DFT results

amorphous 10:1:1 indium-gallium-zinc oxide, O atom (bonded to 3 In and 1 Zn; 3.62 Å from the defect) at an O vacancy holding two H (charge 0; as two H on metals; the missing O was bonded to 2 Ga and 1 Zn; nearest metals Ga at 1.6 Å, Ga at 2.1 Å, Zn at 2.1 Å, Ga at 3.2 Å and In at 3.5 Å) by LAK on r2SCAN geometries (remark: such values missed their lab check; a learned potential made the glass; includes a lasting rearrangement of the glass) → quadrupole coupling C_Q of ¹⁷O 1.37 MHz